We ran HSE06 on a neutral O-site vacancy (site 1 of 3) in a sheet of As$_2$O$_3$ (20-atom cell) and found that its VBM depth below vacuum is 5.89 eV.
We ran PBEsol on the (010) surface of Ba$_2$HfOS$_3$ (Immm) (10.0 Å film) and found that its VBM depth below vacuum is 4.45 eV.
We ran HSE06 on the (11$\bar{2}$0) surface of In$_4$P$_2$AsSb (P3m1) (4.3 Å film) and found that its VBM depth below vacuum is 5.75 eV.
When the (10$\bar{1}$0) surface of FrRb$_2$Br$_3$ (P$\bar{3}$m1) (12.8 Å film) is calculated with HSE06, the VBM depth below vacuum is 5.58 eV.
We ran PBEsol on Se at the Br position (next to 3 Pb) in a sheet of CaPb$_2$Br$_6$ (1 in 18) and found that its VBM depth below vacuum is 6.55 eV.
When a slab model of the (001) surface of LuVO$_4$ (about 8 Å thick (on the ordered crystal's own axes)) is calculated with HSE12s, the VBM depth below vacuum is 8.77 eV.
We ran HSEsol on the (010) surface of PbCd$_3$Se$_2$Te$_2$ (Amm2) (10.1 Å film) and found that its VBM depth below vacuum is 5.59 eV.
We ran HSE06 on the (100) surface of Cd2HgS2Se (Cmc21) (18.9 Å film) and found that its VBM depth below vacuum is 6.21 eV.
When a nanosheet of As$_2$Se$_3$ is calculated with mBEEF, the VBM depth below vacuum is 5.76 eV.
We ran r2SCAN+D4 on a nanosheet of In$_3$GaSe$_3$S (Pmc2$_1$) (2 layers) (remark: doubtful) and found that its VBM depth below vacuum is 6.04 eV.
When the (11$\bar{2}$0) surface of ZnSe (R3m) (6.0 Å film) is calculated with PBEsol, the VBM depth below vacuum is 5.87 eV. Experimentally, ZnSe (phase not stated) has an ionisation energy of 6.82 eV (photothreshold).
We ran HSE06 on the (010) surface of SrHOBr (C2/m) (8.5 Å film) and found that its VBM depth below vacuum is 6.89 eV.
When the (11$\bar{2}$0) surface of KLi$_2$As (R$\bar{3}$m) (11.0 Å film) is calculated with HISS, the VBM depth below vacuum is 4.03 eV.
We ran r²SCAN on the (010) surface of HgSn$_3$SbP (P2$_1$/m) (4.0 Å film) and found that its VBM depth below vacuum is 4.51 eV.
We ran mTASK on the (101) surface of SrBe2P2 (I4/mmm) (10.5 Å film) and found that its VBM depth below vacuum is 4.86 eV.
When the (010) surface of AgInHfS3 (Cmcm) (7.5 Å film) is calculated with PBEsol, the VBM depth below vacuum is 4.69 eV.
When the (001) surface of Li3Ba2TaN4 (C2/c) (14.4 Å film) is calculated with BEEF-vdW, the VBM depth below vacuum is 3.27 eV.
We ran vdW-DF3-opt1 on a nanosheet of Sn$_4$GeS$_5$Se$_5$ (Cm) (1 layer) (remark: doubtful) and found that its VBM depth below vacuum is 6.40 eV.
When a neutral Se-site vacancy in a sheet of BiSeBr (36-atom cell) is calculated with r²SCAN (remark: doubtful), the VBM depth below vacuum is 6.05 eV.
When the (010) surface of GeSi$_5$ (Pmn2$_1$) (11.6 Å film, hydrogen-capped) is calculated with LDA, the VBM depth below vacuum is 4.78 eV.
When a nanosheet of ordered GaTe0.25Se0.25S0.5 (Pm) (3L) is calculated with r2SCAN+D3(BJ) (remark: doubtful), the VBM depth below vacuum is 5.10 eV.
We ran LAK on a slab model of the (001) surface of SrS (about 15 Å thick, with Cd for the outermost Sr) and found that its VBM depth below vacuum is 6.33 eV.
When the (11$\bar{2}$0) surface of Sr$_2$PtNiO$_6$ (R$\bar{3}$) (11.1 Å film) is calculated with HSEsol, the VBM depth below vacuum is 6.42 eV.
We ran HISS+SOC on the (100) surface of Zr$_2$TiO$_6$ (P4$_2$/mnm) (7.1 Å film) and found that its VBM depth below vacuum is 9.27 eV.
We ran r²SCAN on the (11$\bar{2}$0) surface of SrIrCoO$_6$ (P312) (5.1 Å film) (remark: doubtful) and found that its VBM depth below vacuum is 6.09 eV.
We ran WC on the (100) surface of Ag$_2$S$_3$ (Fdd2) (12.0 Å film) and found that its VBM depth below vacuum is 5.42 eV.
When the KLi2AsBr6(11-20) surface (R-3) (6.7 Å thick film) is calculated with PBEsol+D3, the VBM depth below vacuum is 6.75 eV.
We ran r2SCAN+rVV10 on a nanosheet of Sn$_3$Ge$_2$S$_2$Se$_8$ (Cm) (2 layers) (remark: doubtful) and found that its VBM depth below vacuum is 6.19 eV.
We ran HSE06 on the (010) surface of VO2 (Cmcm) (10.4 Å film) and found that its VBM depth below vacuum is 3.93 eV.
We ran rev-vdW-DF2 on a nanosheet of ZrSHCl (R3m) (1 layer) (remark: doubtful) and found that its VBM depth below vacuum is 6.92 eV.
We ran vdW-DF3-opt2 on the (100) surface of SrTiN$_2$ (P4/nmm) (5.8 Å film) and found that its VBM depth below vacuum is 3.57 eV.
We ran r²SCAN on the (100) surface of FrLiZnPo2 (I-4m2) (4.6 Å film) and found that its VBM depth below vacuum is 4.59 eV.